- diamond-cubic Ge in Fd-3m: r²SCAN (remark: without LO-TO splitting) highest optical phonon frequency at Γ 296 cm^-1 [experiment: highest zone-centre phonon 300.7 cm⁻¹ (diamond, single crystal, 298 K, Raman scattering)]